a free-standing (100) film of 3 cation layers cut from polar orthorhombic (Pca21) HfO2, polar axis c, bare; r²SCAN+rVV10 (remark: not checked against measurements; it may have no barrier to the lower form; only metastable); surface energy γ (mean of both faces) 2.74 J/m2; energy with respect to the bulk monoclinic (P21/c) phase 1484.3 meV per cation; E − E_min (E_min: lowest energy found for this film) 464 meV per cation; magnitude of the vacuum-level step across the film 0.00 eV
unsupported 5-cation-layer ZrO₂ (111) slab cleaved from the cubic Fm-3m phase, clean surface, symmetry-constrained; LDA on r²SCAN+rVV10 geometries (remark: not checked against measurements; keeps its phase only while its symmetry is held); surface energy γ (mean of both faces) 1.26 J/m2; energy with respect to the bulk monoclinic (P21/c) phase 447.2 meV per cation; magnitude of the vacuum-level step across the film 0.00 eV